First-principles data

DFT (PBEsol) run on Be/Si co-substituted wurtzite AlN with cation-site fractions of 12.5% Be and 12.5% Si, fully relaxed Al36Be6Si6N48 supercell, one special quasi-random structure (remark: the same calculation in r2SCAN+rVV10 missed its lab check) finished: basal-plane high-frequency permittivity ε∞,11, 3 ∥ c = 4.63, εzz^∞ (z ∥ c) = 4.89